Compound	Space group	Functional	Remark	ΔE<sub>mix</sub> vs. Pmmm Zr<sub>2</sub>Zn<sub>3</sub>Al<sub>3</sub> and Pmmm Zr<sub>2</sub>Zn<sub>3</sub>Sn<sub>3</sub> [meV/atom]
SnAl<sub>2</sub>Zn<sub>3</sub>Zr<sub>2</sub>	F222, orthorhombic	OFR2	doubtful: it includes the strain energy of another functional's geometry	-23.06